Calculated properties

Formula & Symmetry & Case & Method & Remark & Result \\
\hline
4H-SiC & - & Al_Si–Be_Si center, 4H polytype, charge -1, spin 1, on the hexagonal site of Si and the hexagonal site of Si, about C1 symmetry, nucleus: Si with 4 C at 1.84 to 1.90 Å, 1.87 Å from the atom with the most spin & DD-PBE0 on HSE06 geometries & the ground state is unsure & Voronoi atomic spin population ρ 0.007 electrons \\
a bilayer of GaSe-type GaInS2 (S-Ga-In-S from the bottom) on SnSe2 midway between AbC AbbA and AbC BccB stacking & - & sites lettered from the bottom, anions in capitals, strained to a common lattice & HSE06-D3(BJ) on r2SCAN+rVV10 geometries & not checked against measurements; sensitive to the layer spacing, which this method didn't relax & energy relative to AbC AbbA stacking 26.64 meV per unit cell \\
a-InGaZnO (In:Ga:Zn = 3:1:1) & - & O atom (neighbours In at 2.09 Å (which has 4 O), In at 2.10 Å (5 O), Ga at 2.10 Å (5 O), In at 2.15 Å (6 O); 2.67 Å from the defect) at an O vacancy with one H 2.2 Å away (charge -1; as H on metal; the missing O was bonded to 4 In; the metals nearest to the vacant site are In at 1.8 Å, In at 2.0 Å, In at 2.4 Å, In at 2.6 Å and In at 3.7 Å) & DFT-r2SCAN & such values missed their lab check; a learned potential made the glass; it may ionize in a larger cell; metals trap two of the electrons, and in HSE06 such forms are almost never as stable as charge +1 & nuclear quadrupole coupling constant C_Q of ¹⁷O -1.61 MHz; electric-field-gradient (EFG) asymmetry η 0.58 \\
short-circuited WN(0001)/ZrO2(001)/WN(0001) capacitor with a polar Pca2_1 film and N-terminated electrodes & - & thickness 8 cation planes, NiAs-structured WN strained in plane to the ferroelectric, atomically sharp interfaces, monodomain, polarization with respect to the cubic fluorite phase & RPBE on r2SCAN+rVV10 geometries & not checked against measurements; the electrode is strained by up to 6.8%; an electrode reconstructed & through-thickness electric field in the film (positive along P, negative against it) 11.5 MV/cm \\
a-InGaZnO (In:Ga:Zn = 2:1:1) & - & O atom (bonded to 2 In and 1 Ga at 1.83 to 2.11 Å), undefected host, quenched structure no. 8 & r2SCAN with semicore states & such values missed their lab check; a learned potential made the glass & nuclear quadrupole coupling constant C_Q of ¹⁷O 4.88 MHz \\
clean Al(111) & - & surface Al atom (bonded to 8 Al, and to F of the adsorbate; 0.3 Å above the adsorbate-free surface's top heavy atom; one of 2 alike) beside reacted MoF6 (split into F4Mo (on Al) and 2 × F (on Al)), coverage 0.91 × 10¹⁴ cm⁻² & RPBE ΔSCF on r2SCAN+rVV10 geometries & its lab check passed, but had no case like this; other products may be lower & Al 2p3/2 core-level binding energy relative to EF (calibrated against one experimental peak) 72.89 eV; aluminum 2p3/2 core-electron binding energy shift (ΔCEBE) from the same level in the substrate 0.25 eV \\
cubic ZnTe & F-43m, #216 & P_Te–V_Zn center, minimum-energy configuration at every charge state & DD-r2SCAN & the pair may not be bound; not checked against measurements & lowest eigenvalue of the elastic dipole tensor in charge state -2, with the Fermi level at the VBM (positive for lattice expansion) -8.5 eV; second-largest principal value of the elastic dipole tensor Pij at q = -2 with the Fermi level at the valence band edge (positive sign for expansion) -7.9 eV; highest principal component of the elastic dipole tensor, P_max (charge state -2, Fermi level at the valence band maximum, positive for expansion of the host) -7.9 eV \\
scission of Zr(CH3O)(CH3)* into Zr(CH3)* and CH3O* on Al-terminated ZrAl3 (110) in the D0₂₃ (ZrAl3-type) structure & - & - & rev-vdW-DF2 & this method puts whole depositions too far uphill & reaction energy with each species adsorbed separately 0.40 eV \\